ordered Hf0.5Zr0.5S0.75Se1.25 (space group #1), phosphorus-on-selenium substitution (site 4 of 5), 1 in 10 | r²SCAN+D3(BJ)-ATM (remark: doubtful: it includes the strain energy of another functional's geometry) | substitution energy E_sub 2.2 eV
MgLaSc2Pd4 (space group #166), hafnium-on-scandium substitution, 1 in 8 | r2SCAN | substitution energy E_sub 0.6 eV
ordered YAs0.5Sb0.5 (space group #166), lead-on-yttrium substitution, 1 in 14 | r²SCAN+SOC (remark: doubtful: it includes the strain energy of another functional's geometry) | substitution energy E_sub 4.0 eV
Li5HF4 (space group #166), zinc-on-lithium substitution (site 2 of 3), 1 in 20 | N12 (remark: doubtful: it includes the strain energy of another functional's geometry) | substitution energy E_sub 3.8 eV
Ag3SO4F (space group #215), cadmium-on-silver substitution, 1 in 12 | HSE06 (remark: doubtful: it includes the strain energy of another functional's geometry) | substitution energy E_sub -0.3 eV
LaRu2AlO6 (space group #31), barium-on-lanthanum substitution, 1 in 4 | WC (remark: doubtful: it includes the strain energy of another functional's geometry) | substitution energy E_sub 2.5 eV
Hf2Ni9As (space group #123), molybdenum-on-hafnium substitution, 1 in 8 | PET-OMat-S (machine-learned potential) | substitution energy E_sub 2.3 eV
orthorhombic SiSe2, cadmium-on-silicon substitution, 1 in 12 | HSE06+D3(BJ) (remark: doubtful: it includes the strain energy of another functional's geometry) | substitution energy E_sub 2.9 eV
SnB2TiO6 (space group R-3), Bi substituting for Ti, 1 in 4 | r²SCAN+rVV10 (remark: doubtful: the cells may differ in a second way, such as a distortion that only some of them made, so their differences needn't come from the stated change) | substitution energy E_sub 6.6 eV
TaN (space group #109), sulfur-on-nitrogen substitution, 1 in 18 | optPBE-vdW (remark: doubtful: it includes the strain energy of another functional's geometry) | substitution energy E_sub 2.9 eV
Zr6CuTe2 (space group #157), chlorine-on-tellurium substitution, 1 in 12 | r²SCAN+SOC (remark: doubtful: it includes the strain energy of another functional's geometry) | substitution energy E_sub 1.5 eV
Cu10Sn3 (space group P63/m), Pb substituting for Sn, 1 in 6 | HSE06 (remark: doubtful: it includes the strain energy of another functional's geometry) | substitution energy E_sub 0.7 eV
CaN6 (space group #70), selenium-on-nitrogen substitution (2-fold site), 1 in 36 | PBEsol | substitution energy E_sub 3.8 eV
Au (space group #229), substitutional arsenic atom, 1 in 32 | PBEsol | substitution energy E_sub 0.7 eV
ordered HfNbS3.5Te0.5 (space group #8), nitrogen-on-sulfur substitution (site 2 of 7), 1 in 14 | vdW-DF2 (remark: doubtful: it includes the strain energy of another functional's geometry) | substitution energy E_sub 0.4 eV
LT-TiPtGe, sodium-on-germanium substitution, 1 in 8 | HSE06 (remark: doubtful: it includes the strain energy of another functional's geometry) | substitution energy E_sub 4.4 eV